Calculated properties

At the r2SCAN level, CsCl-type YAu shows a superconducting gap Δ of 0.14 meV, a relative spread of the superconducting gap of 81 %, a London penetration length of 45 nm, a superconducting coherence length of 700 nm, an electronic specific heat coefficient γ including electron-phonon enhancement of 3.8 mJ/(K² mol of formula units) and a D(E<sub>F</sub>) including both spins of 0.51 per eV per atom.